| crystal | system | theory | remark | result |
|---|---|---|---|---|
| H_i in a-Ga-Zn-O (Ga:Zn = 5:1) | sample #2 (174 atoms), Fermi level at the CBM, relative to ½H$_{2}$ | r²SCAN | a learned potential made the glass; the activation energy is too high, to judge by measurements | E$_{f}$ + E$_{m}$ (lowest formation energy, long-range migration barrier), q = +1 0.65 eV |
| H_i in a-Ga-Zn-O (Ga:Zn = 1:2) | sample #3 (156 atoms), Fermi level at the CBM, relative to ½H$_{2}$ | HSE | a learned potential made the glass; the activation energy is too high, to judge by measurements | E$_{f}$ + E$_{m}$ (lowest formation energy, long-range migration barrier), q = +1 0.74 eV |
| low-density amorphous InGaZnO$_{4}$ (4.75 g/cm³) with an O vacancy | sample #8 (168 atoms), Fermi level at the CBM, relative to ½O$_{2}$ | DD-PBE0 | a learned potential made the glass; not checked against measurements; corrected for the glass's own relaxation; a lower path may be missing | E$_{f}$ + E$_{m}$ (lowest formation energy, long-range migration barrier), q = +2 5.63 eV |
| oxygen vacancy point defect in non-crystalline In$_{2}$O$_{3}$ | sample #1 (180 atoms), Fermi level at the CBM, relative to ½O$_{2}$ | HISS | a learned potential made the glass; not checked against measurements; corrected for the glass's own relaxation; a lower path may be missing | E$_{f}$ + E$_{m}$ (lowest formation energy, long-range migration barrier), q = +2 2.99 eV |
| an O vacancy in amorphous In-Ga oxide (In:Ga = 1:5) | 180-atom sample no. 5, Fermi level at the conduction band minimum, against ½O2 | HISS | a learned potential made the glass; not checked against measurements | E$_{f}$ + E$_{m}$ (lowest formation energy, long-range migration barrier), q = +2 5.54 eV |
| interstitial hydrogen in amorphous indium gallium zinc oxide (In:Ga:Zn = 2:1:1) | sample #2 (171 atoms), Fermi level at the CBM, relative to ½H$_{2}$ | r²SCAN | a learned potential made the glass; the activation energy is too high, to judge by measurements | E$_{f}$ + E$_{m}$ (lowest formation energy, long-range migration barrier), q = +1 -0.09 eV |
| V_O in a-In-Zn-O (In:Zn = 1:5) | sample #5 (150 atoms), Fermi level at the CBM, relative to ½O$_{2}$ | HISS | a learned potential made the glass; not checked against measurements; the highest saddle's energy is only estimated | E$_{f}$ + E$_{m}$ (lowest formation energy, long-range migration barrier), q = +2 4.71 eV |
| an O vacancy in amorphous Ga-Zn oxide (Ga:Zn = 1:5) | 150-atom sample no. 1, Fermi level at the conduction band minimum, against ½O2 | HSE | a learned potential made the glass; not checked against measurements | E$_{f}$ + E$_{m}$ (lowest formation energy, long-range migration barrier), q = +2 4.22 eV |
| interstitial H in amorphous In-Ga-Zn oxide (In:Ga:Zn = 1:4:1) | 174-atom sample no. 6, Fermi level at the conduction band minimum, against ½H2 | HISS | a learned potential made the glass; the activation energy is too high, to judge by measurements | E$_{f}$ + E$_{m}$ (lowest formation energy, long-range migration barrier), q = +1 1.24 eV |
| interstitial hydrogen in amorphous indium gallium zinc oxide (In:Ga:Zn = 3:2:1) | sample #8 (174 atoms), Fermi level at the CBM, relative to ½H$_{2}$ | HSE06 (relaxed in HSE06) | a learned potential made the glass; the activation energy is too high, to judge by measurements | E$_{f}$ + E$_{m}$ (lowest formation energy, long-range migration barrier), q = +1 0.17 eV |
| an O vacancy in amorphous In-Ga-Zn oxide (In:Ga:Zn = 2:3:1) | 174-atom sample no. 2, Fermi level at the conduction band minimum, against ½O2 | HISS | a learned potential made the glass; not checked against measurements; the highest saddle's energy is only estimated; corrected for the glass's own relaxation | E$_{f}$ + E$_{m}$ (lowest formation energy, long-range migration barrier), q = +2 4.81 eV |
| interstitial H in amorphous In-Ga-Zn oxide (In:Ga:Zn = 2:1:3) | 162-atom sample no. 4, Fermi level at the conduction band minimum, against ½H2 | HSE | a learned potential made the glass; the activation energy is too high, to judge by measurements; the highest saddle's energy is only estimated | E$_{f}$ + E$_{m}$ (lowest formation energy, long-range migration barrier), q = +1 -0.04 eV |
| oxygen vacancy in amorphous In–Ga–Zn–O (In:Ga:Zn = 3:1:2) | sample #7 (168 atoms), Fermi level at the CBM, relative to ½O$_{2}$ | HISS | a learned potential made the glass; not checked against measurements; the highest saddle's energy is only estimated | E$_{f}$ + E$_{m}$ (lowest formation energy, long-range migration barrier), q = +2 4.03 eV |
| interstitial hydrogen in amorphous indium gallium zinc oxide (In:Ga:Zn = 1:2:1) | sample #5 (171 atoms), Fermi level at the CBM, relative to ½H$_{2}$ | HISS | a learned potential made the glass; the activation energy is too high, to judge by measurements | E$_{f}$ + E$_{m}$ (lowest formation energy, long-range migration barrier), q = +1 0.94 eV |
| an O vacancy in amorphous In-Ga-Zn oxide (In:Ga:Zn = 4:1:1) | 174-atom sample no. 5, Fermi level at the conduction band minimum, against ½O2 | HISS | a learned potential made the glass; not checked against measurements; a lower path may be missing | E$_{f}$ + E$_{m}$ (lowest formation energy, long-range migration barrier), q = +2 4.39 eV |
| H_i in a-In-Ga-O (In:Ga = 1:1) | sample #1 (180 atoms), Fermi level at the CBM, relative to ½H$_{2}$ | r²SCAN | a learned potential made the glass; the activation energy is too high, to judge by measurements | E$_{f}$ + E$_{m}$ (lowest formation energy, long-range migration barrier), q = +1 0.12 eV |
| V_O in a-Ga-Zn-O (Ga:Zn = 1:1) | sample #3 (162 atoms), Fermi level at the CBM, relative to ½O$_{2}$ | HSE | a learned potential made the glass; not checked against measurements | E$_{f}$ + E$_{m}$ (lowest formation energy, long-range migration barrier), q = +2 4.80 eV |
| oxygen vacancy point defect in non-crystalline Ga$_{2}$O$_{3}$ | sample #8 (180 atoms), Fermi level at the CBM, relative to ½O$_{2}$ | DD-PBE0 | a learned potential made the glass; not checked against measurements | E$_{f}$ + E$_{m}$ (lowest formation energy, long-range migration barrier), q = +2 6.83 eV |
| oxygen vacancy in amorphous In–Ga–Zn–O (In:Ga:Zn = 1:1:2) | sample #4 (162 atoms), Fermi level at the CBM, relative to ½O$_{2}$ | r²SCAN | a learned potential made the glass; not checked against measurements; corrected for the glass's own relaxation | E$_{f}$ + E$_{m}$ (lowest formation energy, long-range migration barrier), q = +2 3.40 eV |
| oxygen vacancy in amorphous In–Ga–Zn–O (In:Ga:Zn = 3:1:1) | sample #3 (168 atoms), Fermi level at the CBM, relative to ½O$_{2}$ | HSE06 (relaxed in HSE06) | a learned potential made the glass; not checked against measurements; the highest saddle's energy is only estimated | E$_{f}$ + E$_{m}$ (lowest formation energy, long-range migration barrier), q = +2 3.28 eV |
| oxygen vacancy in amorphous In–Ga–Zn–O (In:Ga:Zn = 5:1:3) | sample #4 (168 atoms), Fermi level at the CBM, relative to ½O$_{2}$ | HISS | a learned potential made the glass; not checked against measurements; the highest saddle's energy is only estimated; corrected for the glass's own relaxation | E$_{f}$ + E$_{m}$ (lowest formation energy, long-range migration barrier), q = +2 4.44 eV |
| oxygen vacancy in amorphous In–Ga–Zn–O (In:Ga:Zn = 5:1:6) | sample #2 (162 atoms), Fermi level at the CBM, relative to ½O$_{2}$ | r²SCAN | a learned potential made the glass; not checked against measurements; corrected for the glass's own relaxation | E$_{f}$ + E$_{m}$ (lowest formation energy, long-range migration barrier), q = +2 2.75 eV |
| H_i in a-In-Zn-O (In:Zn = 1:3) | sample #1 (153 atoms), Fermi level at the CBM, relative to ½H$_{2}$ | HSE06 (relaxed in HSE06) | a learned potential made the glass; the activation energy is too high, to judge by measurements | E$_{f}$ + E$_{m}$ (lowest formation energy, long-range migration barrier), q = +1 0.05 eV |
| an O vacancy in amorphous In-Ga-Zn oxide (In:Ga:Zn = 4:2:3) | 168-atom sample no. 4, Fermi level at the conduction band minimum, against ½O2 | HSE | a learned potential made the glass; not checked against measurements | E$_{f}$ + E$_{m}$ (lowest formation energy, long-range migration barrier), q = +2 3.20 eV |
| V_O in a-In-Zn-O (In:Zn = 1:1) | sample #1 (162 atoms), Fermi level at the CBM, relative to ½O$_{2}$ | HSE | a learned potential made the glass; not checked against measurements; corrected for the glass's own relaxation | E$_{f}$ + E$_{m}$ (lowest formation energy, long-range migration barrier), q = +2 2.88 eV |
| interstitial H in amorphous In-Ga oxide (In:Ga = 3:1) | 180-atom sample no. 3, Fermi level at the conduction band minimum, against ½H2 | r²SCAN | a learned potential made the glass; the activation energy is too high, to judge by measurements | E$_{f}$ + E$_{m}$ (lowest formation energy, long-range migration barrier), q = +1 -0.27 eV |
| interstitial hydrogen in amorphous indium gallium zinc oxide (In:Ga:Zn = 10:1:1) | sample #6 (177 atoms), Fermi level at the CBM, relative to ½H$_{2}$ | DD-PBE0 | a learned potential made the glass; the activation energy is too high, to judge by measurements | E$_{f}$ + E$_{m}$ (lowest formation energy, long-range migration barrier), q = +1 0.13 eV |
| H_i in a-In-Zn-O (In:Zn = 1:2) | sample #7 (156 atoms), Fermi level at the CBM, relative to ½H$_{2}$ | DD-PBE0 | a learned potential made the glass; the activation energy is too high, to judge by measurements; a lower path may be missing | E$_{f}$ + E$_{m}$ (lowest formation energy, long-range migration barrier), q = +1 0.36 eV |
| oxygen vacancy in amorphous In–Ga–Zn–O (In:Ga:Zn = 1:1:4) | sample #5 (156 atoms), Fermi level at the CBM, relative to ½O$_{2}$ | r²SCAN | a learned potential made the glass; not checked against measurements; corrected for the glass's own relaxation | E$_{f}$ + E$_{m}$ (lowest formation energy, long-range migration barrier), q = +2 3.34 eV |
| oxygen vacancy in amorphous In–Ga–Zn–O (In:Ga:Zn = 1:3:2) | sample #2 (168 atoms), Fermi level at the CBM, relative to ½O$_{2}$ | HSE | a learned potential made the glass; not checked against measurements | E$_{f}$ + E$_{m}$ (lowest formation energy, long-range migration barrier), q = +2 4.50 eV |
| V_O in a-In-Ga-O (In:Ga = 1:2) | sample #4 (180 atoms), Fermi level at the CBM, relative to ½O$_{2}$ | HSE | a learned potential made the glass; not checked against measurements; corrected for the glass's own relaxation | E$_{f}$ + E$_{m}$ (lowest formation energy, long-range migration barrier), q = +2 3.72 eV |
| interstitial hydrogen in amorphous indium tin zinc oxide (In:Sn:Zn = 3:1:2) | sample #4 (145 atoms), Fermi level at the CBM, relative to ½H$_{2}$ | HSE | a learned potential made the glass; the activation energy is too high, to judge by measurements | E$_{f}$ + E$_{m}$ (lowest formation energy, long-range migration barrier), q = +1 -0.07 eV |